## bare, unpassivated ($\bar{1}$11) surface of the monoclinic polymorph of ZrO$_{2}$, F atom (bonded to 2 Zr of the surface) of reacted ClF3 (split into ClF (on O and Zr) and 2 × F (on Zr)), θ = 0.75 nm⁻²
PBEsol ΔSCF on r2SCAN+rVV10 geometries results
remark: not checked against measurements; other products may be lower
F 1s core-electron binding energy (CEBE) shift referenced to the mean CEBE of the inequivalent F atoms attached to Cl in an isolated ClF$_{3}$ molecule: -3.54 eV

## silicon–hydrogen bond cleavage by the OH⁻ ion in water for silicon modeled as a Si(SiH$_{3}$)(OH)$_{2}$-H cluster, with 3 extra explicit water molecules and 1 M etchant, via an associative route
r2SCAN-D4/SMD//B3LYP-D4 results
remark: this method missed its lab check
free energy of activation ΔG$_{act}$ (25 °C, max. rise from reactants or any prior minimum): 44.5 kJ/mol
base-10 logarithm of the per-bond Eyring rate in s⁻¹ at 25 °C and an etchant concentration of 1 mol L⁻¹: 5.0

## 3C-carborundum, yttrium replacing carbon (Y$_\text{C}$), charge state +3, off-center Y, free-carrier scattering neglected, defect concentration 1×10²⁰ cm⁻³
HSE06 (partly with r2SCAN force constants) + T-matrix and Boltzmann transport results
remark: the same calculation in r2SCAN missed its lab check on dopants that give free carriers; the defect's scattering is probably a little low; may not be converged in the phonon mesh; from a small supercell, whose images affect the defect strongly
lattice thermal conductivity reduction at 300 K: 75 %
extra thermal resistivity at T = 300 K: 5.5 m K/kW

## the gas-phase dissociative electron attachment e⁻ + BMe2(OCH2CF3) → BMe2 + OCH2CF3⁻
r2SCAN-D4//ωB97X-D3(BJ) results
remark: not checked against measurements
E$_{th}$ (thermochemical, 0 K): 3.19 eV

## Mn-for-Ni substitution at the Σ5 (310)[001] symmetric tilt grain boundary in NiAl of CsCl type, 1 solute atom per 0.78 nm²
PBEsol results
remark: not checked against measurements
Rice-Wang strengthening energy per solute atom (positive = strengthening, negative = embrittling), solute left at its as-cleaved site: 0.44 eV

## the reactant complex of the gas-phase abstraction Al(CH3)3 + CH3 → Al(CH2)(CH3)2 + CH4, doublet
ωB97X-D3(BJ) results
length of the C–H bond that is cleaved in the reaction: 1.10 angstrom
C–H Mayer BO (bond cleaved in the reaction): 0.93
C–H distance (bond formed in the reaction): 3.41 angstrom
Mayer bond order of the C–H bond formed in the reaction: 0.00

## amorphous InGaZnO4 of low density (5.24 g/cm³), In atom (bonded to 6 O; 2.97 Å from the defect) at interstitial H (charge -1; as H on metal; nearest metals Ga at 1.6 Å, Zn at 2.4 Å, Zn at 2.4 Å, Zn at 2.8 Å and In at 3.0 Å)
HSE06 on r2SCAN geometries results
remark: such values missed their lab check, which had only other elements; a learned potential made the glass; usually not the lowest form at this charge
indium-115 quadrupolar coupling C_Q: -165 MHz

## Al7BN8 (Cm), Hf on Al's site, an ordered alloy, on the 4b site with 4 N neighbours at a mean 1.90 Å, in the growth that favours it most, with chemical potentials relative to the elements of -1.79 eV for Hf and -1.22 eV for Al
r2SCAN with HSE06 band edges results
remark: the host itself is unstable; the chemical potentials are unsure; an unsure finite-size correction; not checked against measurements
E$_{f}$(q = -4, E$_{F}$ = E$_{VBM}$): 22.70 eV

## GaN (wurtzite), Mg content 16.7% and Ti content 16.7% of cation sites, (0001) film, -2% epitaxial strain, one Ga$_{32}$Mg$_{8}$Ti$_{8}$N$_{48}$ SQS supercell
r2SCAN+rVV10 results
remark: not checked against measurements
thickness-mode electromechanical coupling coefficient kt²: 1.5 %

## V_O + N near the interface of a-HfO$_{2}$ on a-InGa$_{3}$Zn$_{2}$O$_{8}$, 5.8 angstroms inside the HfO$_{2}$ (amorphous) from interface 1
HISS results
remark: one site in one model; a lower structure may be missing; includes a wider rearrangement of the stack; not checked against measurements
nitrogen binding energy (positive when bound, relative to the free atom) for a charge-conserving reaction at q = +2: 1.73 eV
N binding energy with E$_{F}$ at the valence band edge of a-InGa$_{3}$Zn$_{2}$O$_{8}$ (free-atom reference, positive = bound): 7.60 eV
binding energy of N relative to a free N atom (positive if bound), Fermi level at midgap of amorphous InGa$_{3}$Zn$_{2}$O$_{8}$: 3.79 eV

## monoclinic HfO2 (P21/c), Cd on Hf's site, net spin 1 μB at charge -1 and 0 μB at charge -2
DD-r2SCAN results
remark: one charge is never the lowest (negative U)
mass-weighted displacement ΔQ between charge states -1 and -2: 3.31 amu^½ Å
maximum displacement of any atom between the q = -1 and q = -2 geometries: 0.18 angstrom

## periodic (111) heterostructure of alternating SrTiO$_{3}$ and LaScO$_{3}$ perovskite layers, cation planes per layer: 3 and 1 alternating, stress: 0, space group: P1, axes: pseudocubic, a ≤ b ≤ c
PBEsol on r2SCAN+rVV10 geometries results
remark: not checked against measurements; its symmetry isn't settled
⟨Z*$_{aa}$⟩ of Ti: 6.46 e
avg. Ti Born effective charge (BEC, bb component): 6.52 e
average dynamical effective charge of titanium in the c direction: 6.40 e
⟨Z*$_{aa}$⟩ of Sc: 4.90 e
avg. Sc Born effective charge (BEC, bb component): 4.85 e
average dynamical effective charge of scandium in the c direction: 4.93 e

## dissociative (e,2e) ionization of gas-phase Co(SiCl$_{3}$)(CO)$_{4}$ to CO⁺ and neutral Co(SiCl$_{3}$)(CO)$_{3}$
PBE0-D3(BJ)//ωB97X-D3(BJ) results
remark: not checked against measurements; the double hybrid and the other functionals disagree
E$_{th}$ (thermochemical, 0 K): 15.56 eV

## hafnium zirconate (Pc), carbon-vacancy pair (C$_\text{O}$–V$_\text{O}$), polar orthorhombic phase, Hf and Zr in alternate (001) planes, charge +3, spin 1/2, on the O site with 1 Hf and 2 Zr at a mean 2.11 Å and the O site with 2 Hf and 1 Zr at a mean 2.11 Å, about C1 symmetry, nucleus: O with 2 Hf at 2.13 to 2.28 Å and 2 Zr at 2.16 to 2.22 Å, 2.69 Å from the atom with the most spin
HSE06 results
a$_{iso}$(¹⁷O): -6.18 MHz
¹⁷O axial hyperfine parameter b with A∥ = a + 2b: -5.57 MHz
electric quadrupole interaction constant eQV_zz/h of O-17: -0.69 MHz
EFG asymmetry (V$_{xx}$ − V$_{yy}$)/V$_{zz}$: 0.54
net spin within the atom's Voronoi cell: 0.038 electrons
PAW-sphere s spin population of the atom: 0.001 electrons

## beta-trisilicon tetranitride (P6$_{3}$/m), iron interstitial (Fe$_\text{i}$), q = +1, 3 unpaired spins
PBEsol results
iron–nitrogen distance for the 6 closest nitrogen neighbors: 2.43 angstrom
spring constant along the Fe–N axis for each of the 6 nearest N atoms: -0.1 eV/Å²

## Ir(111) with a quarter monolayer of O adsorbed at fcc hollows in a (2×2) pattern, surface Ir atom (bonded to H and 9 Ir; 1.2 Å below the adsorbate-free surface's top heavy atom) beside intact adsorbed SiHMe3, θ = 0.98 nm⁻²
RPBE ΔSCF on r2SCAN+rVV10 geometries results
remark: its lab check passed, but had no case like this; at best metastable, as a reacted form is lower
Ir 4f7/2 core-level binding energy (CLBE, Fermi-level reference, aligned to one measured peak): 60.47 eV
ΔE$_{B}$(Ir 4f7/2) relative to the substrate line: -0.34 eV